ωB97M-V/SMD//B3LYP-D4 predicts that Si-O scission by OH⁻(aq) in Si(C2H5)(CH3)2-OSiH3 (silylated oxide/low-k cluster model) (3 extra explicit H2O, [etchant] = 1 M, associative pathway) (remark: this method missed its lab check) has a ΔG‡ component at 25 °C from the electronic energy in vacuum of -61.9 kJ mol⁻¹, a ΔΔG‡_solv (continuum model, 25 °C) of 63.2 kJ mol⁻¹, a ΔZPE term of the free-energy barrier ΔG‡ at 25 °C of 11.3 kJ mol⁻¹, a thermal enthalpy component of the free energy barrier at 25 °C of -3.0 kJ mol⁻¹ and a −TΔS‡ at 25 °C of 60.5 kJ mol⁻¹.

ωB97M-V/SMD//B3LYP-D4 predicts that silicon nitride Si-N scission by OH⁻ with N(CH3)4⁺ (aqueous, cluster model Si(NH2)(OH)2-NHSiH3) (microsolvated by 3 additional H2O, c(preassociated etchant) = 1 mol/L, associative path) (remark: this method missed its lab check; probably overstates the barrier, as another protonated group would leave first; ωB97M-V's Si-N barriers are far below those from measured etch rates) has a ΔG‡ component at 25 °C from the electronic energy in vacuum of 95.9 kJ mol⁻¹, a ΔΔG‡_solv (continuum model, 25 °C) of -33.6 kJ mol⁻¹, a ΔZPE term of the free-energy barrier ΔG‡ at 25 °C of -4.9 kJ mol⁻¹, a thermal enthalpy component of the free energy barrier at 25 °C of -6.7 kJ mol⁻¹ and a −TΔS‡ at 25 °C of 13.8 kJ mol⁻¹.

ωB97M-V/SMD//B3LYP-D4 gives the aqueous cleavage of the Si-N bond of Si(NH2)(OH)2-NH2 (a cluster model of silicon nitride) by HF2⁻ with NH4⁺ (3 further explicit waters, etchant at 1 mol/L, its parts already together, associative path) (remark: this method missed its lab check; ωB97M-V's Si-N barriers are far below those from measured etch rates) a ΔG‡ component at 25 °C from the electronic energy in vacuum of -39.9 kJ mol⁻¹, a ΔΔG‡_solv (continuum model, 25 °C) of -13.8 kJ mol⁻¹, a ΔZPE term of the free-energy barrier ΔG‡ at 25 °C of 23.2 kJ mol⁻¹, a thermal enthalpy component of the free energy barrier at 25 °C of -5.4 kJ mol⁻¹ and a −TΔS‡ at 25 °C of 60.5 kJ mol⁻¹.

ωB97M-V/SMD//B3LYP-D4 predicts that the aqueous cleavage of the Al-As bond of AlCl2(H2O)-AsH2 (a cluster model of AlAs) by HBr (3 further explicit waters, etchant at 1 mol/L, its parts already together, direct path with no adduct) (remark: this method missed its lab check; another path, with a much lower barrier, may be taken instead; the metal has fewer neighbors than in many solids, so may react far more easily than its film; the metal may hold too few waters; ωB97M-V's barriers on metals are below measured ones) has a ΔG‡ component at 25 °C from the electronic energy in vacuum of 89.1 kJ mol⁻¹, a ΔΔG‡_solv (continuum model, 25 °C) of -45.5 kJ mol⁻¹, a ΔZPE term of the free-energy barrier ΔG‡ at 25 °C of -3.3 kJ mol⁻¹, a thermal enthalpy component of the free energy barrier at 25 °C of 1.1 kJ mol⁻¹ and a −TΔS‡ at 25 °C of -7.0 kJ mol⁻¹.

ωB97M-V/SMD//B3LYP-D4 gives the aqueous reaction of H3PO4 plus H3O⁺ with Si(OH)3-OB(OH)2 (a cluster representing borosilicate glass) that breaks the Si-O bond (microsolvated by 3 additional H2O, c(preassociated etchant) = 1 mol/L, associative path) (remark: this method missed its lab check) a ΔG‡ component at 25 °C from the electronic energy in vacuum of -56.4 kJ mol⁻¹, a ΔΔG‡_solv (continuum model, 25 °C) of 33.4 kJ mol⁻¹, a ΔZPE term of the free-energy barrier ΔG‡ at 25 °C of 22.0 kJ mol⁻¹, a thermal enthalpy component of the free energy barrier at 25 °C of -8.9 kJ mol⁻¹ and a −TΔS‡ at 25 °C of 75.7 kJ mol⁻¹.

ωB97M-V/SMD//B3LYP-D4 gives the reaction of H3PO4 with Sn(OH)3–OSn(OH)3 (model compound for SnO2) that cleaves the Sn–O linkage in aqueous solution (explicit solvation +1 H₂O, etchant 1 mol·L⁻¹, initial binding of the incoming group at the metal) (remark: this method missed its lab check; rough, as its top isn't a saddle; the metal has fewer neighbors than in many solids, so may react far more easily than its film; the metal may hold too few waters; ωB97M-V's barriers on metals are below measured ones; forms with a further bridge, which can be much lower, were left out) a ΔG‡ component at 25 °C from the electronic energy in vacuum of 62.1 kJ mol⁻¹, a ΔΔG‡_solv (continuum model, 25 °C) of -12.8 kJ mol⁻¹, a ΔZPE term of the free-energy barrier ΔG‡ at 25 °C of 0.2 kJ mol⁻¹, a thermal enthalpy component of the free energy barrier at 25 °C of 0.0 kJ mol⁻¹ and a −TΔS‡ at 25 °C of -1.0 kJ mol⁻¹.

ωB97M-V/SMD//B3LYP-D4 predicts that HF2⁻-induced Si–N bond scission at the Si(NH2)2-NH unit of the silicon nitride model ring Si(NH2)2NH(SiH2NH)3 in water (3 extra explicit H2O, [etchant] = 1 M, associative pathway) (remark: this method missed its lab check; probably overstates the barrier, as another protonated group would leave first; ωB97M-V's Si-N barriers are far below those from measured etch rates) has a ΔG‡ component at 25 °C from the electronic energy in vacuum of 84.4 kJ mol⁻¹, a ΔΔG‡_solv (continuum model, 25 °C) of -7.9 kJ mol⁻¹, a ΔZPE term of the free-energy barrier ΔG‡ at 25 °C of -13.0 kJ mol⁻¹, a thermal enthalpy component of the free energy barrier at 25 °C of -2.6 kJ mol⁻¹ and a −TΔS‡ at 25 °C of 3.4 kJ mol⁻¹.

ωB97M-V/SMD//B3LYP-D4 gives the aqueous cleavage of the B-O bond of [B(OH)F2-OSiH3]⁻ (a cluster model of borosilicate glass) by HF with H3O⁺ (3 extra explicit water molecules, etchant 1 M with components pre-complexed, dissociative route) (remark: this method missed its lab check) a ΔG‡ component at 25 °C from the electronic energy in vacuum of 19.7 kJ mol⁻¹, a ΔΔG‡_solv (continuum model, 25 °C) of 30.9 kJ mol⁻¹, a ΔZPE term of the free-energy barrier ΔG‡ at 25 °C of -0.1 kJ mol⁻¹, a thermal enthalpy component of the free energy barrier at 25 °C of 0.1 kJ mol⁻¹ and a −TΔS‡ at 25 °C of 0.0 kJ mol⁻¹.

ωB97M-V/SMD//B3LYP-D4 gives the wet-chemical oxidation of the silicon–germanium bond in Si(GeH3)(SiH3)(OH)–GeH3 (SiGe cluster model) by aqueous peracetic acid (3 more waters included explicitly, 1 mol dm⁻³ etchant, oxidation proceeds stepwise) (remark: this method missed its lab check; ωB97M-V's barriers for Ge and SiGe are far above those from measured etch rates) a ΔG‡ component at 25 °C from the electronic energy in vacuum of 21.1 kJ mol⁻¹, a ΔΔG‡_solv (continuum model, 25 °C) of 2.7 kJ mol⁻¹, a ΔZPE term of the free-energy barrier ΔG‡ at 25 °C of 3.8 kJ mol⁻¹, a thermal enthalpy component of the free energy barrier at 25 °C of -2.4 kJ mol⁻¹ and a −TΔS‡ at 25 °C of 62.3 kJ mol⁻¹.

ωB97M-V/SMD//B3LYP-D4 predicts that Si–O bond cleavage in water of the SiON model cluster Si(NH2)(OH)2–OSiH3 by F⁻ accompanied by NH4⁺ (microsolvated by 3 additional H2O, c(preassociated etchant) = 1 mol/L, associative path) (remark: this method missed its lab check) has a ΔG‡ component at 25 °C from the electronic energy in vacuum of -66.4 kJ mol⁻¹, a ΔΔG‡_solv (continuum model, 25 °C) of 50.5 kJ mol⁻¹, a ΔZPE term of the free-energy barrier ΔG‡ at 25 °C of 13.3 kJ mol⁻¹, a thermal enthalpy component of the free energy barrier at 25 °C of -4.0 kJ mol⁻¹ and a −TΔS‡ at 25 °C of 63.3 kJ mol⁻¹.

ωB97M-V/SMD//B3LYP-D4 predicts that the aqueous oxidation of the Si-Sb bond of SiH2(OH)-SbH2 (a cluster model of antimony-doped silicon) by H2O2 with NH3 (multi-step oxidation pathway, 3 extra explicit waters, 1 mol L⁻¹ pre-associated etchant) (remark: this method missed its lab check) has a ΔG‡ component at 25 °C from the electronic energy in vacuum of 24.5 kJ mol⁻¹, a ΔΔG‡_solv (continuum model, 25 °C) of -40.1 kJ mol⁻¹, a ΔZPE term of the free-energy barrier ΔG‡ at 25 °C of 12.6 kJ mol⁻¹, a thermal enthalpy component of the free energy barrier at 25 °C of 0.0 kJ mol⁻¹ and a −TΔS‡ at 25 °C of 51.5 kJ mol⁻¹.

ωB97M-V/SMD//B3LYP-D4 gives the aqueous etch step in which H2O cleaves the Ge-Ge bond of GeH(GeH3)(OH)-GeH3 (cluster model of Ge) with assistance from H3PO4 (3 additional explicit water molecules, 1 M etchant, direct pathway without adduct formation) (remark: this method missed its lab check; ωB97M-V's barriers for Ge and SiGe are far above those from measured etch rates) a ΔG‡ component at 25 °C from the electronic energy in vacuum of 128.7 kJ mol⁻¹, a ΔΔG‡_solv (continuum model, 25 °C) of -33.6 kJ mol⁻¹, a ΔZPE term of the free-energy barrier ΔG‡ at 25 °C of 0.1 kJ mol⁻¹, a thermal enthalpy component of the free energy barrier at 25 °C of -0.8 kJ mol⁻¹ and a −TΔS‡ at 25 °C of 55.0 kJ mol⁻¹.

ωB97M-V/SMD//B3LYP-D4 gives the wet-chemical oxidation of the germanium–silicon bond in Ge(OH)3–SiH3 (SiGe cluster model) by aqueous peracetic acid (3 more waters included explicitly, 1 mol dm⁻³ etchant, oxidation proceeds stepwise) (remark: this method missed its lab check; ωB97M-V's barriers for Ge and SiGe are far above those from measured etch rates) a ΔG‡ component at 25 °C from the electronic energy in vacuum of 19.6 kJ mol⁻¹, a ΔΔG‡_solv (continuum model, 25 °C) of -6.8 kJ mol⁻¹, a ΔZPE term of the free-energy barrier ΔG‡ at 25 °C of -1.7 kJ mol⁻¹ and a thermal enthalpy component of the free energy barrier at 25 °C of -2.7 kJ mol⁻¹.

ωB97M-V/SMD//B3LYP-D4 gives the cleavage of the Ge–O bond by aqueous HF2⁻ in the Ge(OH)3-OGe(OH)3 cluster model of GeO2 (6 extra explicit H2O, [etchant] = 1 M, associative pathway) (remark: this method missed its lab check) a ΔG‡ component at 25 °C from the electronic energy in vacuum of -123.8 kJ mol⁻¹, a ΔΔG‡_solv (continuum model, 25 °C) of 71.0 kJ mol⁻¹, a ΔZPE term of the free-energy barrier ΔG‡ at 25 °C of 11.6 kJ mol⁻¹, a thermal enthalpy component of the free energy barrier at 25 °C of -4.6 kJ mol⁻¹ and a −TΔS‡ at 25 °C of 67.8 kJ mol⁻¹.

ωB97M-V/SMD//B3LYP-D4 predicts that the aqueous etching reaction in which HF acts with H3PO4 to split the Si–N bond of Si(NHSiH3)2(NH2)-NHSiH3 (a model cluster for Si3N4) (microsolvated by 3 additional H2O, c(preassociated etchant) = 1 mol/L, associative path) (remark: this method missed its lab check; ωB97M-V's Si-N barriers are far below those from measured etch rates) has a ΔG‡ component at 25 °C from the electronic energy in vacuum of 144.4 kJ mol⁻¹, a ΔΔG‡_solv (continuum model, 25 °C) of -129.4 kJ mol⁻¹, a ΔZPE term of the free-energy barrier ΔG‡ at 25 °C of 6.9 kJ mol⁻¹, a thermal enthalpy component of the free energy barrier at 25 °C of -4.5 kJ mol⁻¹ and a −TΔS‡ at 25 °C of 11.6 kJ mol⁻¹.

ωB97M-V/SMD//B3LYP-D4 predicts that the aqueous cleavage of the Zn-O bond of Zn(OH)(H2O)2-OGa(OH)2(H2O) (a cluster model of an oxide of In, Ga, Zn or Sn, such as IGZO or ITO) by HF with H3O⁺ (explicit solvation by 3 extra waters, 1 molar etchant in preassociated form, bond from metal to entering group formed first) (remark: this method missed its lab check; the metal has fewer neighbors than in many solids, so may react far more easily than its film; the metal may hold too few waters; ωB97M-V's barriers on metals are below measured ones; forms with a further bridge, which can be much lower, were left out) has a ΔG‡ component at 25 °C from the electronic energy in vacuum of -0.2 kJ mol⁻¹, a ΔΔG‡_solv (continuum model, 25 °C) of 22.6 kJ mol⁻¹ and a ΔZPE term of the free-energy barrier ΔG‡ at 25 °C of 3.8 kJ mol⁻¹.